{"compound": "FeRhPt4", "space_group": "No. 38", "system": "lattice fixed to that of FeRhNi4", "method": "MACE-MPA-0 (machine-learned potential)", "remark": "without LO-TO splitting", "maximum zone-center phonon frequency (no LO-TO splitting) [cm-1]": 352}
{"compound": "Ca4BiTe2Cl", "space_group": "No. 139", "method": "PET-OMAD-S (machine-learned potential)", "bulk modulus K [GPa]": 34}
{"compound": "ScCuSSe", "space_group": "C2/m", "method": "HSE06", "lattice parameter a [Å]": 14.12, "unit-cell parameter b [Å]": 3.788, "c [Å]": 6.614, "density ρ [g/cc]": 4.579, "⟨dNN⟩ [Å]": 2.410, "lattice parameter β (conventional cell) [deg]": 115.9}
{"compound": "Ta2Co2Ir3Rh", "space_group": "No. 69", "method": "HSE12", "lowest zone-center optical phonon frequency (negative if imaginary) [cm-1]": 74.33}
{"compound": "Zr2Si2TeSe", "space_group": "No. 99", "system": "-2% isotropic strain within the (110) plane", "method": "r2SCAN", "density of states within about 0.2 eV of the Fermi energy [states/eV per atom]": 0.118, "energy relative to the unstrained structure [meV atom⁻¹]": 8.836, "mean in-plane stress σ∥ (positive = tensile) [GPa]": -3.652}
{"compound": "MgPd3Ag2", "space_group": "No. 164", "method": "PBEsol", "average volume per atom [Å3/atom]": 15.5}
{"compound": "MgTe", "space_group": "F-43m", "method": "r2SCAN", "average lattice thermal conductivity at 300 K [W/mK]": 19.19, "κl,avg (300 K, no isotope scattering) [W/mK]": 20.35}
{"compound": "Be2CdZnTe4", "space_group": "I-4", "method": "PBEsol", "orientationally averaged effective hole mass (harmonic average) [m_0]": 0.262, "arithmetic mean of the Voigt and Reuss shear moduli [GPa]": 27.16, "VRH Young's modulus [GPa]": 69.45, "elastic stiffness constant C11 [GPa]": 78.96, "elastic stiffness constant C12 [GPa]": 40.58}